| formula | symmetry | case | functional | E_ads(H₂O, molecular) (MLIP energies and geometries) [eV] |
|---|---|---|---|---|
| Ca3Pd4Pb13 | Pm-3n | (110) surface | PET-MAD | -0.83 |